Simulation summary

With RPBE, we obtain for NH3 on unpassivated, bare Ni(111) (coverage 1.20 per nm², intact) (remark: the same calculation in r2SCAN+rVV10 missed its lab check) an adsorption energy, negative when adsorption is favourable of -0.51 eV. Calculations on SiH4 adsorbed on bare TaC(100) (coverage 0.78 per nm², intact) with vdW-DF2 (remark: the same calculation in r2SCAN+rVV10 missed its lab check) yield an adsorption energy, negative when adsorption is favourable of -0.18 eV. Calculations on hydroxylated α-Al2O3(0001) (15.3 bridging OH per nm²) with adsorbed BH3 (coverage 0.73 per nm², intact) with rev-vdW-DF2//r2SCAN+rVV10 (remark: not checked against measurements; counts from the monomer, though the vapour can be largely dimers) yield an adsorption energy, negative when adsorption is favourable of -1.63 eV. With RPBE//rev-vdW-DF2, we obtain for AlH2(EtCp) adsorbed on Al/Co-terminated CoAl(110) (remark: the same calculation in rev-vdW-DF2 missed its lab check; some starts fell apart, so it may be short-lived) a surface binding energy of the adsorbate, Eb (negative if bound) of -1.93 eV and an E_f [reference phases: Al(s), CH4(g), H2(g)] of 6.72 eV.